DFT results

Calculations on a random alloy of BaCaCuO3 (Immm) with DFT-r2SCAN yield an average Ba–O nearest-neighbor distance of 2.71 Å and an average Ca–O nearest-neighbor distance of 2.53 Å.
Calculations on the (111) surface of antiperovskite Sr3SnO (Pm-3m) (ending in O over Sr3Sn) with r2SCAN+rVV10 yield a work function Φ of 3.69 eV.
With DFT-r2SCAN, we obtain for a (001) slab of AuEu2Ge3 (Fmmm) (terminated by a half-occupied layer of Eu over 2 Ge) a m_loc of the uppermost Eu sites of 6.80 μB.
With DFT-r2SCAN, we obtain for a (100) slab of TiCu2Rb2S4 (P42/mcm) (terminated by a half-occupied layer of Cu over Rb) a surface formation energy of 0.46 J m⁻².